DFT results

| Formula | Symmetry | Theory | Result | lab value |
|---|---|---|---|---|
| wurtzite-derived manganese germanium nitride | - | r²SCAN | Neel temperature 483 K; mean field temperature 791 K; Curie Weiss temperature -912 K; magnon bandwidth 87 meV; fastest magnon speed 29 km/s; slowest magnon speed 20 km/s | Néel temperature 175 °C (approximate) |
| Sr2NiPt4Sn3 | P-4m2 | r²SCAN | volume 22 Å³/atom | - |